First-principles data

Crystal; System; Functional; Remark; Result
C₂H₃N binding to [Ga(H₂O)₆]³⁺ in water (giving [Ga(C₂H₃N)(H₂O)₅]³⁺ + H₂O); ligand, in any protonation state: acetonitrile; DLPNO-CCSD(T)/CBS//B3LYP-D4 plus ωB97M-V/SMD solvation with no outer waters; "the same calculation in ωB97M-V/SMD missed its lab check; the method's mean absolute error on like measurements is 9.5 log units"; common logarithm of the equilibrium binding constant at 25 °C -3.6
NH₃ binding to [Co(NH₃)₃(H₂O)₃]³⁺ in water (giving [Co(NH₃)₄(H₂O)₂]³⁺ + H₂O); -; ωB97M-V/SMD//B3LYP-D4 with 12 explicit outer waters; "this method missed its lab check; the method's mean absolute error on like measurements is 1.8 log units; a species may have a lower form"; "common logarithm of the equilibrium binding constant at 25 °C 7.2; ΔG° of reaction at 25 °C -41.0 kJ/mol"
NH₃ binding to [Fe(NH₃)₄(H₂O)₂]³⁺ in water (giving [Fe(NH₃)₅(H₂O)]³⁺ + H₂O); -; ωB97M-V/SMD//B3LYP-D4 with no outer waters; "this method missed its lab check; the method's mean absolute error on like measurements is 8.1 log units"; "common logarithm of the equilibrium binding constant at 25 °C 4.7; ΔG° of reaction at 25 °C -26.8 kJ/mol"
the aqueous equilibrium [Au(H2O)2]⁺ + CH4N2S ⇌ [Au(CH4N2S)(H2O)]⁺ + H2O; ligand, in any protonation state: thiourea; r²SCAN-D4/SMD//B3LYP-D4 with 12 explicit outer waters; "the same calculation in ωB97M-V/SMD missed its lab check; the method's mean absolute error on like measurements is 1.9 log units; a structure keeps a stray imaginary mode"; common logarithm of the equilibrium binding constant at 25 °C 14.9
aqueous complex formation ([Pt(H₂O)₄]^2+ + C₂H₂N₃^- = [Pt(C₂H₃N₃)(OH)(H₂O)₂]^+ + H₂O); ligand, in any protonation state: 1,2,4-triazole; ωB97M-V/SMD//B3LYP-D4 with 12 explicit outer waters; "this method missed its lab check; the method's mean absolute error on like measurements is 1.8 log units"; "common logarithm of the equilibrium binding constant at 25 °C 17.5; ΔG° of reaction at 25 °C -100.0 kJ/mol"
aqueous ligand substitution [RuF₄(H₂O)₂] + F⁻ → [RuF₅(H₂O)]⁻ + H₂O; -; ωB97M-V/C-PCM//B3LYP-D4 with no outer waters; the same calculation in ωB97M-V/SMD missed its lab check; common logarithm of the equilibrium binding constant at 25 °C 18.9
substitution of NH₃ for H₂O in aqueous [Hg(H₂O)₆]²⁺ to form [Hg(NH₃)(H₂O)₅]²⁺; -; LC-ωPBE-D3(BJ)/SMD//B3LYP-D4 with no outer waters; "the same calculation in ωB97M-V/SMD missed its lab check; the method's mean absolute error on like measurements is 8.8 log units"; common logarithm of the equilibrium binding constant at 25 °C 11.4
aqueous complex formation ([Sc(HO₂)(H₂O)₅]^2+ + HO₂^- = [Sc(HO₂)₂(H₂O)₄]^+ + H₂O); ligand, in any protonation state: peroxide; PBE0-D3(BJ)/SMD//B3LYP-D4 with 12 explicit outer waters; "the same calculation in ωB97M-V/SMD missed its lab check; the method's mean absolute error on like measurements is 2.2 log units"; common logarithm of the equilibrium binding constant at 25 °C 6.1
ligand exchange reaction [In(H₂O)₆]³⁺ + HO₂⁻ → [In(HO₂)(H₂O)₅]²⁺ + H₂O in water; ligand, in any protonation state: peroxide; PBE0-D3(BJ)/SMD//B3LYP-D4 with no outer waters; "the same calculation in ωB97M-V/SMD missed its lab check; the method's mean absolute error on like measurements is 8.8 log units"; common logarithm of the equilibrium binding constant at 25 °C 18.1
aqueous-phase displacement of H₂O from the [CeF(H₂O)₇]²⁺ ion by F⁻ to form [CeF₂(H₂O)₆]⁺; -; LC-ωPBE-D3(BJ)/SMD//B3LYP-D4 with no outer waters; "the same calculation in ωB97M-V/SMD missed its lab check; the method's mean absolute error on like measurements is 8.8 log units"; common logarithm of the equilibrium binding constant at 25 °C 14.5
displacement of 3 H₂O from [Sn(H₂O)₅]²⁺(aq) by C₅H₇O₂⁻(aq) to form [Sn(C₅H₇O₂)(H₂O)₂]⁺(aq); ligand, in any protonation state: acetylacetonate; ωB97M-V/SMD//B3LYP-D4 with 12 explicit outer waters; "this method missed its lab check; the method's mean absolute error on like measurements is 1.8 log units"; "common logarithm of the equilibrium binding constant at 25 °C 6.2; ΔG° of reaction at 25 °C -35.3 kJ/mol"
aqueous ligand substitution [NiCl₂(H₂O)₄] + Cl⁻ → [NiCl₃(H₂O)₃]⁻ + H₂O; -; ωB97M-V/C-PCM//B3LYP-D4 with no outer waters; the same calculation in ωB97M-V/SMD missed its lab check; common logarithm of the equilibrium binding constant at 25 °C 1.7
formation of [Au(NH₃)(H₂O)]⁺ from [Au(H₂O)₂]⁺ and NH₃ in aqueous solution with release of H₂O; -; ωB97M-V/SMD//B3LYP-D4 with no outer waters; "this method missed its lab check; the method's mean absolute error on like measurements is 8.1 log units"; "common logarithm of the equilibrium binding constant at 25 °C 15.0; ΔG° of reaction at 25 °C -85.8 kJ/mol"
the aqueous equilibrium [VF6]⁻ + F⁻ ⇌ [VF7]²⁻; -; ωB97M-V/SMD//B3LYP-D4 with 12 explicit outer waters; "this method missed its lab check; the method's mean absolute error on like measurements is 1.8 log units"; "common logarithm of the equilibrium binding constant at 25 °C -12.8; ΔG° of reaction at 25 °C 73.0 kJ/mol"
aqueous ligand substitution [SbCl₅(H₂O)] + Cl⁻ → [SbCl₆]⁻ + H₂O; -; r²SCAN-D4/SMD//B3LYP-D4 with no outer waters; "the same calculation in ωB97M-V/SMD missed its lab check; the method's mean absolute error on like measurements is 8.8 log units"; common logarithm of the equilibrium binding constant at 25 °C 15.1
the aqueous equilibrium [Ru(H2O)6]³⁺ + C2H4NO2⁻ ⇌ [Ru(C2H4NO2)(H2O)4]²⁺ + 2 H2O; ligand, in any protonation state: glycinate; ωB97M-V/SMD//B3LYP-D4 with no outer waters; "this method missed its lab check; the method's mean absolute error on like measurements is 8.1 log units"; "common logarithm of the equilibrium binding constant at 25 °C 28.3; ΔG° of reaction at 25 °C -161.7 kJ/mol"
aqueous equilibrium [Al(H2O)6]³⁺ + C6H5O7³⁻ ⇌ [Al(C6H5O7)(H2O)3] + 3 H2O; ligand, in any protonation state: citrate; PBE0-D3(BJ)/SMD//B3LYP-D4 with 12 explicit outer waters; "the same calculation in ωB97M-V/SMD missed its lab check; the method's mean absolute error on like measurements is 2.2 log units"; common logarithm of the equilibrium binding constant at 25 °C 17.7
the aqueous equilibrium [Al(H2O)6]³⁺ + C2H3O2⁻ ⇌ [Al(C2H3O2)(H2O)5]²⁺ + H2O; ligand, in any protonation state: acetate; DLPNO-CCSD(T)/CBS//B3LYP-D4 plus ωB97M-V/SMD solvation with no outer waters; "the same calculation in ωB97M-V/SMD missed its lab check; the method's mean absolute error on like measurements is 9.5 log units"; common logarithm of the equilibrium binding constant at 25 °C 13.7
reaction [TiF₅(H₂O)]⁻ + F⁻ ⇌ [TiF₆]²⁻ + H₂O in aqueous solution; -; r²SCAN-D4/SMD//B3LYP-D4 with no outer waters; "the same calculation in ωB97M-V/SMD missed its lab check; the method's mean absolute error on like measurements is 8.8 log units"; common logarithm of the equilibrium binding constant at 25 °C 15.7
ligand exchange reaction [Au(H₂O)₄]³⁺ + NO₃⁻ → [Au(NO₃)(H₂O)₃]²⁺ + H₂O in water; ligand, in any protonation state: nitrate; DLPNO-CCSD(T)/CBS//B3LYP-D4 plus ωB97M-V/SMD solvation with no outer waters; "the same calculation in ωB97M-V/SMD missed its lab check; the method's mean absolute error on like measurements is 9.5 log units"; common logarithm of the equilibrium binding constant at 25 °C 14.6
anation of [PdCl(H₂O)₃]⁺ by Cl⁻ to yield [PdCl₂(H₂O)₂] and H₂O in aqueous medium; -; DLPNO-CCSD(T)/CBS//B3LYP-D4 plus ωB97M-V/SMD solvation with no outer waters; "the same calculation in ωB97M-V/SMD missed its lab check; the method's mean absolute error on like measurements is 9.5 log units"; common logarithm of the equilibrium binding constant at 25 °C 15.4
substitution of NH₂OH for H₂O in aqueous [Fe(H₂O)₆]²⁺ to form [Fe(NH₂OH)(H₂O)₅]²⁺; ligand, in any protonation state: hydroxylamine; LC-ωPBE-D3(BJ)/SMD//B3LYP-D4 with no outer waters; "the same calculation in ωB97M-V/SMD missed its lab check; the method's mean absolute error on like measurements is 8.8 log units"; common logarithm of the equilibrium binding constant at 25 °C 1.9
solution equilibrium [Fe(H₂O)₆]^3+ + C₆H₄NO₂^- <=> [Fe(C₆H₄NO₂)(H₂O)₄]^2+ + 2 H₂O with water as the solvent; ligand, in any protonation state: picolinate; LC-ωPBE-D3(BJ)/SMD//B3LYP-D4 with no outer waters; "the same calculation in ωB97M-V/SMD missed its lab check; the method's mean absolute error on like measurements is 8.8 log units"; common logarithm of the equilibrium binding constant at 25 °C 21.6
the aqueous equilibrium [Co(H2O)6]³⁺ + HPO4²⁻ ⇌ [Co(HPO4)(H2O)5]⁺ + H2O; ligand, in any protonation state: phosphate; ωB97M-V/C-PCM//B3LYP-D4 with no outer waters; the same calculation in ωB97M-V/SMD missed its lab check; common logarithm of the equilibrium binding constant at 25 °C 44.1
[Cu(H₂O)₄]⁺(aq) + C₆H₁₂NO₄⁻(aq) ⇌ [Cu(C₆H₁₂NO₄)(H₂O)](aq) + 3 H₂O; ligand, in any protonation state: bicinate; PBE0-D3(BJ)/SMD//B3LYP-D4 with 12 explicit outer waters; "the same calculation in ωB97M-V/SMD missed its lab check; the method's mean absolute error on like measurements is 2.2 log units"; common logarithm of the equilibrium binding constant at 25 °C 5.8
the aqueous equilibrium [FeF3(H2O)3] + F⁻ ⇌ [FeF4(H2O)2]⁻ + H2O; -; r²SCAN-D4/SMD//B3LYP-D4 with 12 explicit outer waters; "the same calculation in ωB97M-V/SMD missed its lab check; the method's mean absolute error on like measurements is 1.9 log units"; common logarithm of the equilibrium binding constant at 25 °C 1.8
formation of [Cu(C₃H₃NS)(H₂O)₃]⁺ from [Cu(H₂O)₄]⁺ and C₃H₃NS in aqueous solution with release of H₂O; ligand, in any protonation state: thiazole; r²SCAN-D4/SMD//B3LYP-D4 with 12 explicit outer waters; "the same calculation in ωB97M-V/SMD missed its lab check; the method's mean absolute error on like measurements is 1.9 log units"; common logarithm of the equilibrium binding constant at 25 °C 6.8
displacement of 2 H₂O from [Pb(H₂O)₆]²⁺(aq) by H₂PO₄⁻(aq) to form [Pb(H₂PO₄)(H₂O)₄]⁺(aq); ligand, in any protonation state: phosphate; DLPNO-CCSD(T)/CBS//B3LYP-D4 plus ωB97M-V/SMD solvation with no outer waters; "the same calculation in ωB97M-V/SMD missed its lab check; the method's mean absolute error on like measurements is 9.5 log units"; common logarithm of the equilibrium binding constant at 25 °C 6.2
displacement of 2 H₂O from [Co(H₂O)₆]²⁺(aq) by C₅H₈NO₂⁻(aq) to form [Co(C₅H₈NO₂)(H₂O)₄]⁺(aq); ligand, in any protonation state: L-prolinate; r²SCAN-D4/SMD//B3LYP-D4 with 12 explicit outer waters; "the same calculation in ωB97M-V/SMD missed its lab check; the method's mean absolute error on like measurements is 1.9 log units"; common logarithm of the equilibrium binding constant at 25 °C 9.2
aqueous complexation reaction Co(H₂PO₄)(H₂O)₅⁺ + H₂PO₄⁻ = Co(H₂PO₄)₂(H₂O)₄⁰ + H₂O; ligand, in any protonation state: phosphate; ωB97M-V/SMD//B3LYP-D4 with no outer waters; "this method missed its lab check; the method's mean absolute error on like measurements is 8.1 log units"; "common logarithm of the equilibrium binding constant at 25 °C 7.4; ΔG° of reaction at 25 °C -42.5 kJ/mol"
aqueous complexation reaction Cu(H₂O)₄⁺ + CH₃O₃S⁻ = Cu(CH₃O₃S)(H₂O)₃⁰ + H₂O; ligand, in any protonation state: methanesulfonate; ωB97M-V/C-PCM//B3LYP-D4 with no outer waters; the same calculation in ωB97M-V/SMD missed its lab check; common logarithm of the equilibrium binding constant at 25 °C 1.9
substitution of NH₃ for H₂O in aqueous [Pb(H₂O)₆]²⁺ to form [Pb(NH₃)(H₂O)₅]²⁺; -; r²SCAN-D4/SMD//B3LYP-D4 with no outer waters; "the same calculation in ωB97M-V/SMD missed its lab check; the method's mean absolute error on like measurements is 8.8 log units"; common logarithm of the equilibrium binding constant at 25 °C 3.8